DFT results

1. Na2CaBiH (P4/mmm): r2SCAN meta-GGA electrons per atom (filled shells, Bi 6s) 1.8, band centre from the valence band top (filled shells, Bi 6s) -10.02 eV, electrons per atom (filled shells, Bi 6p) 4.9, band centre from the valence band top (filled shells, Bi 6p) -1.46 eV, electrons per atom (filled shells, H 1s) 1.6, band centre from the valence band top (filled shells, H 1s) -4.21 eV
2. triclinic C$_{14}$H$_{18}$ClN$_{3}$O$_{4}$ (P-1): r²SCAN + spin-orbit coupling r2SCAN gap with the coupling 2.39 eV
3. cubic MgIr (Pm-3m): r2SCAN meta-GGA calculated band gap 0.0 eV
4. trigonal KSrMoF$_{6}$ (P-31c): r²SCAN+U magnetisation 0.22 T
5. orthorhombic Ca$_{6}$MgAg$_{2}$ (Immm): r2SCAN meta-GGA bulk modulus 26 GPa
6. rhombohedral Ag$_{2}$HgMnCl$_{6}$ (R3): r²SCAN+U+rVV10 electron mass (in the ab plane) 0.44 m_e, electron mass (along c) 0.77 m_e
7. cubic Ba$_{2}$Mg$_{6}$CuZn (Fm-3m): r2SCAN meta-GGA nearest neighbours (Mg–Cu) 2.53 Å, nearest neighbours (Mg–Zn) 2.65 Å, nearest neighbours (Ba–Mg) 3.66 Å
8. triclinic C$_{13}$H$_{9}$Cl$_{2}$N$_{5}$OS$_{2}$ (P-1): r²SCAN+rVV10 electron mass (at 7° from the normal to the bc plane) 10 m_e, electron mass (at 5° from [011]) 17 m_e